DFT results

According to r²SCAN+rVV10, (1-ethyl-1,4-cyclohexadiene)(ethylbenzene)ruthenium adsorbed on a full inhibitor layer of acetic acid (bound by AcOH + OH* → C2H3O2* + H2O; 3.4 per nm²), less one molecule per cell, on a-SiO2 (4.1 OH/nm²) (supercell area of 1.45 nm²) (remark: crowded by its periodic images; one patch of a glass that a learned potential made; the slab has a lower form) has a d_min(H_molecule–Si_surface) of 2.80 Å, a Ru height of the precursor above the pristine layer's top heavy atom of 0.2 Å and a q_Bader of the adsorbed molecule of 0.03 e.